crystal & system & method & remark & integral reaction energy at this coverage, averaged from zero coverage [eV] \\
\hline
rearranged form of bare monoclinic ZrO2(001), after replacing 0.9 O per nm² by S & reaction O(surface) + H2S(g) → S(surface) + H2O(g), 1.07 nm² cell & HSE06//r2SCAN+rVV10 & not checked against measurements & -0.25 \\
O-covered Ag(100) at a coverage of 6.0 O atoms/nm², starting from the clean surface & reaction O(g) → O(surface), simulation cell with a 1.33 nm² cross-section parallel to the surface & RPBE//r2SCAN+rVV10 & r2SCAN+rVV10 missed its lab check & -3.05 \\
4H-SiC(000-1) slab whose top C atoms each carry one H, after adsorbing 12.2 O per nm² & reaction H2O(g) → O(surface) + H2(g), simulation cell with a 0.98 nm² cross-section parallel to the surface & HSE06//r2SCAN+rVV10 & r2SCAN+rVV10 missed its lab check on metals; a rebuilt layer, which a real surface needn't reach; on the hexagonally stacked one of this polytype's two terraces & -0.41 \\